Computed values

RPBE ΔSCF on r2SCAN+rVV10 geometries gives a surface Cu atom (bonded to H and 9 Cu, and to Al of the adsorbate; 0.1 Å above the adsorbate-free surface's top heavy atom; one of 2 alike) beside reacted AlH3(NEtMe2) (split into C4H13AlN (on Cu) and H (on Cu)) on clean (111) surface of copper (adsorbed at a surface density of 1.14 × 10¹⁴ per cm²) (remark: its lab check passed, but had no case like this; other products may be lower) a core-level Cu 2p3/2 binding energy (from the Fermi level, calibrated to one measured line) of 933.17 eV and a core-level Cu 2p3/2 binding-energy shift (relative to the substrate's own line) of 0.36 eV.